First-principles data

According to r2SCAN+SOC, a substitutional arsenic impurity at the germanium site (site 3 of 10) in Sn<sub>2</sub>Ge<sub>5</sub> (Cm) (on 1 of 30 sublattice sites) has an electronic density of states near the Fermi level (within about 0.4 eV) of 0.118 states/eV per atom.
At the BEEF-vdW level, a substitutional nickel impurity at the platinum site in Y<sub>2</sub>Pt<sub>2</sub>Sn (P4/mbm) (on 1 of 12 sublattice sites) shows an electronic density of states near the Fermi level (within about 0.4 eV) of 0.518 states/eV per atom.
According to HSE06, AgInGa5 (P4/mmm) has an electronic density of states near the Fermi level (within about 0.4 eV) of 0.325 states/eV per atom.
According to AM05, a substitutional oxygen impurity at the nitrogen site (next to 2 Ti and 4 Zr) in ordered Zr<sub>0.75</sub>Ti<sub>0.25</sub>N (C2/m) (25% O-doped) has an electronic density of states near the Fermi level (within about 0.4 eV) of 0.388 states/eV per atom.